Calculated properties

Formula  Space group  Case  Functional  Remark  Enthalpy of formation [eV/atom]  experiment
inverse Heusler Mn2CoGe  -  -  MACE-MPA-0 (machine-learned potential)  -  -0.2  -
cubic Fe8Co3Si5  Pm-3m, No. 221  -  DFT-PBE  -  -0.3  -
CaMgTi2P4  P4/mmm  -  DFT-PBE  -  -0.7  -
rhombohedral Sr4GeSeTe4  R3m, No. 160  -  rSCAN  doubtful: it includes the strain energy of another functional's geometry  -1.6  -
rhombohedral AgCoAsCl  R3m, No. 160  -  DFT-r2SCAN  doubtful: it includes the strain energy of another functional's geometry  -0.2  -
h-BN  P63/mmc  -  SevenNet-0 (machine-learned potential)  doubtful: it includes the strain energy of another functional's geometry  -1.3  formation enthalpy -1.32 eV/atom (hexagonal (graphite-like))
hexagonal Hf2ZrMoN4  P-6m2, No. 187  P-6m2-type order, 14% pairs of dissimilar atoms  DFT (LDA)  doubtful: it includes the strain energy of another functional's geometry  -1.5  -
trigonal TiSnS3Se  P3m1, No. 156  -  PET-OMat-S+D3(BJ) (machine-learned potential)  -  -0.9  -
monoclinic Lu2HfSiO7  Cm, No. 8  -  DFT-PBEsol  -  -3.3  -
MgHfTa2O8  P2  -  MACE-MPA-0 (machine-learned potential)  -  -3.2  -
TiMoN2  Pmm2  -  SevenNet-l3i5 (machine-learned potential)  -  -1.0  -
trigonal Sn5Pb7Si4  P3m1, No. 156  -  DFT-PBEsol  -  0.3  -
orthorhombic ordered MnP0.5As0.5  Pmn21, No. 31  -  MACE-MPA-0 (machine-learned potential)  -  -0.5  -
monoclinic SrCaAl4Si4  P2/m, No. 10  -  revTPSS  doubtful: it includes the strain energy of another functional's geometry  -0.3  -
ZnSnPAs  P3m1  -  PBE+D3(BJ)  doubtful: it includes the strain energy of another functional's geometry  -0.1  -
rhombohedral SbTe3  R3m, No. 160  -  DFT-PBEsol  -  0.1  -